Calculated properties

Ag10SbPS8 (space group Cm)
functional: GGA-PBEsol
energy relative to the composition-weighted average of Ag5SbS4 and Ag5PS4 in their Cmc21 forms: 2.729 meV/atom